Simulation summary

DFT-HSE06 run on trigonal SnFe5 [P-3m1] (remark: doubtful: it includes the strain energy of another functional's geometry) finished: ΔH_f = 0.00 eV atom⁻¹
vdW-DF3-opt2 run on orthorhombic Ti4SiC2 [Cmcm] (remark: doubtful: it includes the strain energy of another functional's geometry) finished: ΔH_f = -0.86 eV atom⁻¹